compound	symmetry	functional	remark	enthalpy of mixing ΔH_mix from the R3̄m end members Ga₂S₂Te and Ga₂S₂Se [meV/atom]
monoclinic Ga₆S₆TeSe₂	C2/m, No. 12	DFT (LDA)	doubtful: it includes the strain energy of another functional's geometry	11.22